Simulation summary

FeCo$_{3}$Pd$_{3}$(010) surface [Imm2], 5.3 Å thick film / GGA-PBEsol / total magnetic moment per atom: 1.37 Bohr magnetons per atom
TmAu$_{2}$(001) surface [I4/mmm], 4.5 Å thick film / TASK / total magnetic moment per atom: 0.44 Bohr magnetons per atom